Computed values

Ag2GeO3 (Cmc21), (110) surface, ending in Ag over O, from the bulk band edges by r²SCAN => IP 6.34 eV
spinel MgIn2O4 (Fd-3m), (100) surface, ending in half a plane of Mg over In2O4, from the bulk band edges by HSE => IP 7.00 eV
Al3O3N(100) surface (Pnma, no. 62), terminated by half a plane of Al2O2 over AlON, from the bulk band edges by HSE => IP 6.55 eV
TlPbI3 (Cmcm), (010) surface, ending in half a plane of Tl over 2 I, from the bulk band edges by HSE => IP 5.71 eV
CsTbSiS4(001) surface (P212121, no. 19), terminated by Cs over S, from the bulk band edges by HSE (remark: 4f levels left out) => IP 4.35 eV
BiGaAl2O6(110) surface (C2/c, no. 15), terminated by O over Bi, from the bulk band edges by HSE => IP 6.81 eV
CuMg2(PO4)2(001) surface (P-1, no. 2), terminated by O over O and Mg, from the bulk band edges by HSE => IP 8.49 eV
Y2MoO6 (C2/c), (100) surface, ending in O over O and Y, from the bulk band edges by r²SCAN => IP 6.22 eV
Cu2MgGeSe4(110) surface (I-42m, no. 121), terminated by MgGeSe2 over Se, from the bulk band edges by HSE => IP 5.65 eV
Sr5As3H(10-10) surface (P63/mcm, no. 193), terminated by As over Sr, from the bulk band edges by r²SCAN+rVV10 => IP 4.01 eV
LiSbF4 (lithium tetrafluoroantimonate(III)) (P213, no. 198), (100) face, terminated by F over F, Sb and Li, from the bulk band edges by HSE => IP 8.12 eV
Zr2Pt2GaBi(112) surface (I-42d, no. 122), terminated by GaBi over Pt, from the bulk band edges by HSE => IP 5.17 eV
In3AlP4 (P-43m), (110) surface, ending in P over 2 In, from the bulk band edges by HSE => IP 5.73 eV
Li4PbO4 (lithium orthoplumbate) (Cmcm, no. 63), (110) face, terminated by Li over 2 Li, from the bulk band edges by r²SCAN => IP 5.37 eV
Co3InSnS2(0001) surface (R-3m, no. 166), terminated by In over S, from the bulk band edges by r²SCAN => IP 4.94 eV
loellingite iron diarsenide(101) surface, terminated by As over Fe, from the bulk band edges by r²SCAN => IP 5.02 eV
Mg3CdSe4(100) surface (P-43m, no. 215), terminated by half a plane of Mg over 2 Se, from the bulk band edges by r²SCAN+rVV10 => IP 5.85 eV
AgGaS2 (AGS) (Pna21, no. 33), (100) face, terminated by S over Ag, from the bulk band edges by HSE => IP 6.78 eV
X1 phase yttrium monosilicate(010) surface, terminated by O over Y2O2, from the bulk band edges by r²SCAN => IP 6.83 eV
Pd2OCl2 (palladium(II) oxide chloride) (I41/amd, no. 141), (101) face, terminated by Cl over O, from the bulk band edges by r²SCAN => IP 6.19 eV
CaCu2O3(110) surface (Pmmn, no. 59), terminated by half a plane of O over Cu, O and Ca, from the bulk band edges by r²SCAN => IP 5.55 eV
SrCaCu2As2(0001) surface (P-3m1, no. 164), terminated by half a plane of Ca over CuAs, from the bulk band edges by r²SCAN (remark: The ionisation energy lies outside the usual range, so it may be wrong) => IP 1.39 eV
ZnSeO3 (zinc selenite) (Pbca, no. 61), (010) face, terminated by O over Se, from the bulk band edges by HSE => IP 7.34 eV
Bi2S6O21(001) surface (P-1, no. 2), terminated by O over O and S, from the bulk band edges by HSE => IP 10.33 eV
CuSb6O8(SO4)2(010) surface (P-1, no. 2), terminated by 2 O over Sb, from the bulk band edges by HSE => IP 7.39 eV
Ba2Sb3 (P21/c), (10-1) surface, ending in Sb over 4 Sb, from the bulk band edges by r²SCAN+rVV10 => IP 3.74 eV
Cs2MnSnTe4(011) surface (Fddd, no. 70), terminated by Cs over Te, from the bulk band edges by r²SCAN+rVV10 => IP 4.05 eV
AlNb4Te4Se4 (F-43m), (111) surface, ending in Nb over 3 Se, from the bulk band edges by r²SCAN+rVV10 => IP 4.09 eV
LuRu3O9(010) surface (P21/m, no. 11), terminated by LuO2.5 (out of LuO3) over 2 O, from the bulk band edges by HSE => IP 6.01 eV
Y2CrS4(100) surface (Pca21, no. 29), terminated by S over 2 S, from the bulk band edges by r²SCAN => IP 4.71 eV
Li2CoSnS4 (Pc), (010) surface, ending in S over LiCoS, from the bulk band edges by HSE => IP 6.70 eV
In2AlP3(116) surface (I-4m2, no. 119), terminated by In2AlP3 over In2AlP3, from the bulk band edges by r²SCAN => IP 5.49 eV